Computed values

* CaAu3Sb (space group P21/c): DFT-r2SCAN mean Bader basin volume (Ca) 13.0 Å³, mean Bader basin volume (Au) 24.1 Å³, mean Bader basin volume (Sb) 24.7 Å³